| Crystal | System | Method | Remark | Integrated IR absorption intensity per cell, polarised along the surface normal [km/mol] |
|---|---|---|---|---|
| α-cristobalite SiO2(101) with 4.9 single silanols per nm² | band of the O-H stretch of OH bonded to Hf and Si (one mode per cell) at the reacting site after the step O-HfCl3* + NH3 → O-HfCl2(NH2)* + HCl (earlier: HfCl4 binds at O-H and loses Cl as HCl), 1.6 nm² cell | r²SCAN+rVV10 | not checked against measurements; the product may have lower forms | 10 |
| NH2/H-terminated Si(100)-(2×1) (one of each per dimer, all NH2 on the same side of the dimer row) | band of the Si-H stretch of SiH bonded to three Si (one mode per cell) at the reacting site before the step N-H* + SiMe3(NMe2) → N-SiMe3* + HNMe2, cell area 1.2 nm² | rev-vdW-DF2 | not checked against measurements | 21 |
| β-Si3N4(0001) with 6.0 NH2 and 6.0 NH per nm² | band of the wag of NH2 bonded to Hf and Si (the lower in wavenumber of 2 such; one mode per cell) at the reacting site after the step N-HfCl3* + NH3 → N-HfCl2(NH2)* + HCl (earlier: HfCl4 binds at N-H and loses Cl as HCl), 1.5 nm² cell | rev-vdW-DF2 | not checked against measurements; the product may have lower forms | 47 |
| hydroxylated monoclinic HfO2(001) slab carrying 7.6 bridging OH groups per square nanometer | band of the symmetric Si-C stretch of CH3 bonded to Si (one mode per cell) at the reacting site after the step O-H* + SiMe3(NMe2) → O-SiMe3* + HNMe2, cell area 1.1 nm² | rev-vdW-DF2 | not checked against measurements; the product may have lower forms | 0.0 |